First-principles data

crystal, symmetry, method, result
copper magnesium tungsten oxide (CuMg2WO6), "P1, #1", r2SCAN, electron effective mass at 7° from the a axis 7.8 mₑ; electron effective mass along a direction 22° from [001] 35 mₑ
gallium aluminum oxide (GaAlO3), "Pna2_1, #33", r2SCAN, electron effective mass m* 0.36 mₑ